Relaxed structures from a DFT study of interstitial O in amorphous In-Ga oxide (In:Ga = 3:1)

They can include metastable forms and reference structures, such as a clean host or a free molecule. Learned potentials proposed many of the starting structures, and made any amorphous part.

A periodic cell (Ga18In54O109, charge -1, net moment 1 μB), relaxed in HSE06:
181
Lattice="13.3577 0 0 0 13.3577 0 0 0 13.3577" pbc="T T T"
In 4.24 0.64 0.004
Ga 11.638 10.306 0.009
O 2.22 13.331 0.001
In 1.009 8.668 0.076
O 8.718 2.261 0.157
In 13.3 4.657 0.178
In 8.156 6.773 0.306
O 0.109 10.504 0.255
O 11.595 8.507 0.451
O 11.63 5.904 0.559
O 8.235 8.784 0.626
O 2.79 10.188 0.697
O 11.724 3.131 0.831
O 6.255 6.195 0.905
Ga 11.575 13.16 0.878
In 10.102 4.501 1.047
O 10.694 11.519 0.987
O 3.587 2.491 1.105
Ga 4.332 9.283 1.296
In 1.401 11.799 1.328
In 1.342 1.631 1.416
O 13.293 13.331 1.409
O 6.472 3.091 1.606
In 6.533 11.95 1.616
O 1.323 4.548 1.706
O 4.894 13.167 1.747
O 1.16 7.711 1.832
In 2.641 6.165 1.91
In 8.141 1.987 2.102
O 9.418 6.332 2.099
O 10.548 0.556 2.23
O 4.059 7.74 2.248
In 11.418 7.207 2.272
O 5.475 10.291 2.269
Ga 4.821 3.142 2.381
Ga 8.363 9.084 2.374
O 7.833 0.035 2.518
In 11.404 2.352 2.847
O 9.477 3.419 2.762
O 4.327 4.87 2.848
O 8.029 10.821 2.812
O 2.24 0.409 2.912
In 5.728 6.565 2.899
In 9.708 12.07 2.879
O 0.102 2.32 3.172
O 0.898 10.848 3.217
O 9.86 8.585 3.331
O 12.1 5.441 3.426
O 7.129 8.122 3.449
In 1.097 8.759 3.536
In 4.22 0.226 3.671
In 0.571 4.348 3.677
O 12.497 8.128 3.94
O 11.204 11.116 3.896
O 4.905 2.176 3.96
O 1.897 6.014 4.006
In 6.279 10.241 4.204
O 7.537 5.298 4.333
In 8.805 6.926 4.288
Ga 7.416 0.126 4.38
Ga 12.949 11.458 4.363
O 5.92 12.451 4.403
O 7.496 1.959 4.588
In 1.279 1.063 4.672
O 10.58 2.229 4.766
O 2.088 3.202 4.816
In 3.436 4.919 4.845
O 12.893 13.227 4.786
O 4.898 6.626 4.948
O 8.97 12.673 4.905
In 8.901 3.603 4.973
In 10.97 9.327 5.028
O 4.376 10.02 4.951
In 12.391 6.376 5.307
O 1.998 8.724 5.298
O 3.145 13.232 5.473
In 11.101 0.483 5.626
O 10.518 7.27 5.632
Ga 6.005 2.606 5.656
O 7.613 10.089 5.752
O 13.104 4.47 5.899
In 3.909 8.186 5.883
O 12.773 10.323 5.868
O 4.887 4.057 6.037
In 6.424 5.674 6.222
O 10.069 4.69 6.314
In 3.794 11.399 6.268
O 7.914 7.182 6.44
Ga 8.775 11.539 6.454
O 7.398 3.774 6.626
O 10.039 10.159 6.696
O 1.224 1.296 6.765
O 5.512 1.282 6.821
In 1.43 3.401 6.841
O 2.517 5.22 7.031
O 0.016 7.314 7.041
In 0.876 9.296 6.957
Ga 7.25 8.848 7.07
O 10.296 12.708 7.116
O 5.41 8.831 7.24
O 11.576 1.673 7.308
In 11.634 3.762 7.327
In 3.394 0.88 7.453
In 9.706 6.417 7.511
O 2.198 10.797 7.467
O 7.544 12.111 7.682
Ga 1.581 6.562 7.817
O 2.778 7.956 7.753
O 4.63 12.432 7.797
In 11.456 11.056 7.936
Ga 6.646 0.323 7.982
O 5.311 6.144 7.975
O 13.128 12.313 8.139
O 8.071 1.51 8.199
O 3.002 2.782 8.22
In 4.295 4.373 8.158
O 0.06 3.211 8.449
In 9.944 0.873 8.576
In 13.221 0.994 8.563
O 11.545 5.476 8.611
In 7.823 3.559 8.828
O 10.343 7.907 8.806
O 7.818 8.963 8.786
O 12.906 9.635 8.774
Ga 1.391 11.748 8.791
In 4.601 7.939 8.973
O 10.039 3.102 9.054
O 5.774 3.389 9.148
O 2.275 13.344 9.089
In 12.328 7.451 9.182
O 8.705 5.527 9.272
O 0.888 6.411 9.504
O 10.007 11.455 9.517
In 5.01 11.662 9.643
Ga 8.497 10.421 9.707
O 5.98 0.301 9.782
O 11.477 0.434 9.831
O 4.321 9.764 9.943
In 0.909 3.624 10.223
In 8.827 7.494 10.306
In 10.663 4.748 10.399
O 6.897 11.082 10.474
O 0.55 1.513 10.624
O 1.162 11.263 10.57
O 4.143 6.857 10.663
Ga 13.063 10.127 10.658
In 5.492 2.205 10.769
O 2.503 4.524 10.939
O 7.642 2.81 10.996
Ga 10.769 12.562 11.009
O 12.568 8.418 11.113
O 9.042 0.109 11.21
In 2.177 0.166 11.195
O 8.867 9.387 11.223
O 10.497 2.828 11.252
In 2.121 6.602 11.272
O 12.653 4.198 11.434
O 10.511 6.555 11.396
O 3.929 12.145 11.464
O 3.571 1.799 11.618
O 11.682 11.021 11.615
In 7.086 12.864 11.561
O 2.037 8.668 11.695
Ga 9.049 1.867 11.767
O 7.146 7.297 11.772
In 3.479 10.105 11.831
In 12.378 2.112 12.071
O 5.276 4.147 12.163
In 7.088 9.525 12.319
In 5.211 6.424 12.389
Ga 11.904 7.195 12.446
O 11.408 0.356 12.521
O 6.108 1.061 12.534
O 0.414 6.606 12.643
In 3.214 3.711 12.726
O 5.058 9.041 12.92
In 7.068 3.617 13.009
O 8.684 4.928 12.984
O 0.962 2.759 13.069
O 7.104 11.497 13.112
O 3.255 5.862 13.229

A periodic cell (Ga18In54O109, charge -2), relaxed in r2SCAN:
181
Lattice="13.3577 0 0 0 13.3577 0 0 0 13.3577" pbc="T T T"
In 4.27 0.634 -0.001
In 13.347 4.583 0.127
In 0.929 8.6 0.067
O 2.233 13.318 0.064
O 8.707 2.271 0.167
O 0.09 10.47 0.282
In 8.161 6.759 0.395
O 11.589 8.423 0.438
In 10.159 4.052 0.498
O 11.527 5.738 0.466
O 8.253 8.812 0.593
O 2.772 10.142 0.721
O 11.94 2.951 0.801
O 6.225 6.183 0.918
Ga 11.605 13.147 0.892
O 10.717 11.488 1.009
O 3.597 2.48 1.12
Ga 4.326 9.244 1.321
In 1.359 1.643 1.436
In 1.403 11.768 1.366
O 13.314 13.319 1.447
O 6.459 3.118 1.637
In 6.544 11.977 1.595
O 1.325 4.49 1.722
O 1.124 7.627 1.82
O 4.961 13.259 1.779
In 2.656 6.126 1.924
O 10.577 0.566 2.237
In 8.139 2.029 2.153
O 9.314 6.487 2.201
In 11.349 7.068 2.242
O 5.429 10.346 2.234
O 4.066 7.713 2.291
Ga 8.377 9.11 2.342
Ga 4.806 3.126 2.409
O 7.859 0.053 2.534
O 9.547 3.493 2.592
O 8.004 10.85 2.796
O 2.256 0.387 2.947
In 11.425 2.411 2.854
O 4.301 4.849 2.88
In 5.768 6.505 2.949
In 9.697 12.078 2.863
O 0.127 2.297 3.22
O 0.864 10.81 3.235
O 12.08 5.384 3.424
O 7.079 8.204 3.43
O 9.844 8.735 3.36
In 1.035 8.69 3.526
In 4.232 0.227 3.709
In 0.569 4.336 3.712
O 12.433 8.087 3.918
O 4.872 2.207 4.019
O 1.894 5.999 4.033
O 11.189 11.284 4.032
In 6.275 10.223 4.162
O 7.412 5.375 4.266
In 8.755 7.019 4.292
Ga 7.408 0.155 4.388
Ga 12.987 11.485 4.416
O 7.479 2.005 4.528
O 5.924 12.462 4.451
In 1.322 1.053 4.733
O 10.497 2.229 4.725
In 8.881 3.696 4.846
O 2.09 3.166 4.896
In 3.429 4.897 4.899
O 4.346 10.021 4.872
O 12.945 13.243 4.879
O 4.863 6.616 4.976
In 10.977 9.374 5.027
O 8.951 12.711 4.965
In 12.264 6.325 5.334
O 1.961 8.743 5.278
In 11.018 0.417 5.522
O 3.174 13.225 5.531
O 10.461 7.365 5.638
Ga 6.004 2.646 5.688
In 3.864 8.197 5.85
O 7.57 10.175 5.772
O 13.066 4.417 5.883
O 12.772 10.35 5.925
O 10.109 4.832 6.089
O 4.843 4.055 6.153
In 6.381 5.697 6.272
In 3.907 11.376 6.289
O 7.835 7.252 6.387
O 7.42 3.81 6.545
Ga 8.802 11.537 6.506
O 10.031 10.142 6.731
O 5.511 1.304 6.839
O 1.298 1.25 6.883
In 1.351 3.393 6.892
O 13.323 7.315 6.997
In 0.891 9.288 6.986
O 2.458 5.199 7.093
Ga 7.182 8.909 7.059
O 10.35 12.694 7.145
O 11.573 1.636 7.183
O 5.325 8.946 7.221
In 11.489 3.729 7.257
O 2.24 10.819 7.442
In 3.45 0.901 7.5
In 9.672 6.477 7.477
O 2.708 7.97 7.739
O 4.899 12.395 7.741
Ga 1.494 6.569 7.811
O 7.698 12.031 7.897
Ga 6.623 0.216 7.991
O 5.223 6.226 7.982
In 11.482 11.024 7.965
O 8.003 1.479 8.114
In 4.21 4.451 8.3
O 13.188 12.291 8.314
O 2.907 2.795 8.423
In 9.914 0.958 8.52
In 13.117 0.986 8.505
O 13.324 3.181 8.487
O 11.512 5.518 8.473
In 7.869 3.587 8.766
O 10.317 7.999 8.775
O 7.741 8.999 8.772
O 12.95 9.63 8.824
Ga 1.501 11.728 8.836
O 10.012 3.177 8.869
In 4.542 8.027 8.968
O 5.785 3.426 9.093
O 8.541 5.65 9.097
O 2.711 13.101 9.187
In 12.25 7.451 9.255
O 0.832 6.49 9.511
O 10.036 11.485 9.544
Ga 8.427 10.513 9.624
In 4.883 11.758 9.705
O 5.959 0.328 9.806
O 11.426 0.609 9.887
O 4.171 9.849 9.936
In 1.204 3.348 10.128
In 10.889 4.553 10.279
In 8.801 7.49 10.261
O 6.824 11.095 10.496
O 0.647 1.321 10.555
O 1.256 11.255 10.641
In 5.498 2.252 10.736
O 4.133 6.916 10.66
Ga 13.112 10.133 10.698
O 2.636 4.538 10.824
O 7.676 2.837 10.947
Ga 10.772 12.579 10.989
O 8.868 9.425 11.138
O 9.055 0.164 11.201
O 10.663 6.458 11.173
In 2.099 6.572 11.239
O 12.575 8.445 11.197
In 2.218 0.05 11.262
O 12.848 4.036 11.274
O 3.574 1.782 11.594
O 11.716 11.038 11.618
In 7.089 12.897 11.562
Ga 9.083 1.927 11.729
O 10.517 3.052 11.743
O 2.005 8.636 11.708
O 4.021 12.143 11.671
O 7.164 7.32 11.787
In 3.452 10.08 11.895
In 12.441 2.03 11.979
O 5.255 4.157 12.116
In 7.109 9.539 12.279
In 5.205 6.509 12.403
Ga 11.876 7.103 12.419
O 11.454 0.299 12.514
O 6.146 1.141 12.546
O 0.38 6.521 12.621
In 3.217 3.704 12.713
O 8.589 4.963 12.924
O 5.054 8.973 12.933
O 1.11 2.742 12.998
In 7.008 3.607 13.013
O 7.179 11.519 13.11
O 3.227 5.856 13.214
Ga 11.622 10.256 13.352

A periodic cell (Ga18In54O109, charge -2), relaxed in HSE06:
181
Lattice="13.3577 0 0 0 13.3577 0 0 0 13.3577" pbc="T T T"
In 4.268 0.685 0.03
In 0.968 8.591 0.042
O 2.278 13.286 0.029
In 0.005 4.599 0.141
O 8.707 2.282 0.176
O 0.082 10.429 0.24
O 11.556 8.404 0.428
In 10.175 4.046 0.505
O 11.547 5.727 0.483
In 8.148 6.743 0.459
O 8.227 8.788 0.643
O 2.792 10.15 0.676
O 11.944 2.954 0.811
O 6.215 6.185 0.948
Ga 11.63 13.115 0.879
O 10.726 11.475 0.986
O 3.615 2.504 1.121
Ga 4.334 9.264 1.317
In 1.405 11.723 1.282
In 1.352 1.617 1.446
O 13.352 13.284 1.409
O 6.455 3.121 1.622
In 6.531 11.985 1.603
O 1.321 4.546 1.725
O 1.172 7.684 1.818
O 4.945 13.255 1.782
In 2.66 6.156 1.934
O 10.623 0.536 2.226
In 8.124 2.053 2.15
O 9.332 6.492 2.231
In 11.353 7.049 2.241
O 4.072 7.734 2.285
O 5.416 10.362 2.264
Ga 4.813 3.159 2.413
Ga 8.344 9.121 2.385
O 7.869 0.075 2.501
O 9.557 3.476 2.588
O 7.997 10.874 2.787
In 9.707 12.077 2.843
In 11.411 2.385 2.853
O 4.303 4.87 2.895
O 2.271 0.473 2.967
In 5.748 6.539 2.963
O 0.107 2.317 3.208
O 0.872 10.832 3.189
O 12.101 5.402 3.441
O 9.792 8.733 3.414
O 7.054 8.21 3.456
In 1.015 8.728 3.523
In 4.233 0.255 3.713
In 0.571 4.35 3.699
O 12.425 8.092 3.886
O 4.891 2.219 4.007
O 1.891 6.009 4.03
O 11.2 11.229 3.951
In 6.261 10.264 4.189
O 7.436 5.381 4.282
In 8.757 7.027 4.314
Ga 7.438 0.157 4.359
Ga 12.972 11.495 4.358
O 5.938 12.494 4.415
O 7.484 2.002 4.536
In 1.291 1.089 4.72
O 10.484 2.223 4.721
O 12.916 13.249 4.84
O 2.064 3.208 4.889
In 8.875 3.692 4.876
In 3.414 4.921 4.901
O 4.36 10.066 4.949
O 8.986 12.71 4.909
O 4.855 6.629 4.987
In 10.973 9.379 5.02
In 12.288 6.35 5.327
O 1.971 8.761 5.26
O 3.154 13.251 5.516
In 11.029 0.445 5.551
Ga 5.996 2.646 5.676
O 10.49 7.362 5.66
O 7.588 10.145 5.753
O 13.052 4.448 5.907
In 3.875 8.223 5.853
O 12.78 10.341 5.851
O 4.838 4.061 6.119
O 10.084 4.816 6.131
In 6.391 5.703 6.258
In 3.809 11.418 6.307
O 7.861 7.237 6.391
O 7.396 3.806 6.547
Ga 8.765 11.573 6.469
O 10.033 10.2 6.702
O 1.259 1.301 6.835
O 5.466 1.335 6.853
In 1.334 3.422 6.889
In 0.861 9.294 6.945
O 13.351 7.325 6.991
O 2.465 5.199 7.093
Ga 7.216 8.899 7.061
O 10.286 12.745 7.149
O 11.588 1.665 7.199
O 5.374 8.857 7.224
In 11.5 3.756 7.274
In 3.387 0.906 7.506
In 9.674 6.473 7.49
O 2.181 10.803 7.459
O 2.752 7.964 7.72
O 7.53 12.143 7.676
Ga 1.529 6.585 7.807
O 4.7 12.441 7.81
Ga 6.616 0.333 7.984
O 5.26 6.153 7.994
In 11.435 11.069 7.956
O 8.021 1.546 8.171
In 4.25 4.385 8.237
O 13.118 12.311 8.234
O 2.895 2.806 8.411
In 9.935 1.028 8.51
In 13.143 0.993 8.529
O 13.338 3.18 8.509
O 11.529 5.522 8.502
In 7.868 3.615 8.794
O 10.305 7.952 8.824
O 7.784 8.982 8.771
O 12.887 9.641 8.786
Ga 1.408 11.739 8.813
O 10.034 3.215 8.899
In 4.577 7.94 8.956
O 5.79 3.391 9.125
O 8.497 5.654 9.076
O 2.412 13.253 9.119
In 12.266 7.459 9.224
O 0.855 6.523 9.498
O 10.013 11.454 9.55
Ga 8.54 10.358 9.728
In 5.054 11.644 9.657
O 6 0.296 9.81
O 11.411 0.573 9.855
O 4.332 9.756 9.939
In 1.206 3.325 10.145
In 10.976 4.526 10.305
In 8.816 7.38 10.32
O 6.948 11.072 10.495
O 0.614 1.342 10.619
O 1.189 11.231 10.592
O 4.141 6.874 10.671
Ga 13.057 10.122 10.666
In 5.521 2.213 10.756
O 2.58 4.523 10.897
O 7.684 2.836 10.982
Ga 10.775 12.589 10.993
In 2.248 0.05 11.223
O 10.649 6.396 11.217
In 2.106 6.564 11.232
O 12.564 8.424 11.167
O 8.895 9.297 11.221
O 9.073 0.156 11.265
O 12.873 4.037 11.314
O 3.985 12.082 11.492
O 3.59 1.777 11.601
O 11.674 11.016 11.607
In 7.121 12.87 11.571
Ga 9.098 1.927 11.749
O 2.046 8.618 11.699
O 10.543 3.032 11.757
O 7.159 7.276 11.827
In 3.5 10.044 11.838
In 12.472 2.042 12.059
O 5.265 4.143 12.141
In 7.117 9.492 12.327
In 5.209 6.47 12.413
Ga 11.877 7.097 12.419
O 11.498 0.289 12.509
O 6.137 1.085 12.54
O 0.386 6.54 12.625
In 3.227 3.714 12.734
O 5.07 8.987 12.941
In 7.028 3.622 13.011
O 8.598 4.967 12.976
O 1.112 2.737 13.058
O 7.113 11.488 13.111
O 3.246 5.853 13.237
Ga 11.61 10.226 13.338
